Crystal; Space group; Functional; G [GPa]; Young's modulus of elasticity [GPa]; experimental value
Mo3Na2S4; P-1; DFT (r2SCAN); 36; 88; -
Sr4TcO6; R-3c; DFT (r2SCAN); 57; 143; -
Sc3Zr4Ir4Cu3Sn3Sb4; C2; DFT (r2SCAN); 67; 171; -
Ti7V2PbSnC8; P3m1; DFT (r2SCAN); 84; 212; -
Nb4Mn3Fe; Im-3m; DFT (r2SCAN); 93; 245; -
Ni8O24TaTi7; R3; DFT (r2SCAN); 83; 219; -
Co2S3Se; R-3; DFT (r2SCAN); 63; 158; -
Cd; P6_3/mmc; r²SCAN+rVV10; 19; 51; "Cd (hcp, P63/mmc): Young's modulus 51 GPa (polycrystal); Cd (hexagonal, P63/mmc): shear modulus 24 GPa"
LaP2Pt6Sr; P4/nmm; DFT (r2SCAN); 60; 160; -
Pd3Te2; R32; DFT (PBEsol); 34; 92; -
C4NbTi2W; I-4m2; DFT (r2SCAN); 226; 546; -
B2Fe2Ga; Cmmm; DFT (r2SCAN); 110; 284; -
MgSeO4·3H2O; P213; DFT (r2SCAN); 21; 53; -
KN2O2ScZr2; R3m; DFT (r2SCAN); 93; 232; -
CaO3; Aea2; DFT (r2SCAN); 29; 78; -
Nb2Ge; Pnma; DFT (PBEsol); 100; 256; -
Hf7N8Rb; P-6m2; DFT (r2SCAN); 128; 318; -
AgBaO8S2; C2/m; DFT (r2SCAN); 16; 43; -
As2LaPd4; P4_2/mnm; DFT (r2SCAN); 43; 117; -
CdN2Ni6Sn; Fm-3m; DFT (r2SCAN); 69; 186; -
C7Pa2Sc6; Fm-3m; DFT (r2SCAN); 86; 216; -
BeCaGe; P4/nmm; DFT (r2SCAN); 48; 115; -
Ac2GaNi2; Immm; DFT (r2SCAN); 20; 53; -
Cs2Ge4Li2O15Ta2; R32; DFT (r2SCAN); 31; 80; -
Hf9Si12Ti11; P-62m; DFT (r2SCAN); 103; 251; -
AlCuLi; P3m1; DFT (PBEsol); 55; 134; -
AgCa2N; Cmcm; DFT (r2SCAN); 33; 83; -
Cs3Mg2F7; I4/mmm; r²SCAN+rVV10; 25; 66; -
CaRuO4; Pbcn; r²SCAN+rVV10; 34; 91; -
As4CdIn4Te; I-4; r²SCAN+rVV10; 24; 62; -
Be12C5MgN2; P-3m1; r²SCAN+rVV10; 220; 485; -
Cs2PtI6; Fm-3m; DFT (r2SCAN); 6; 15; -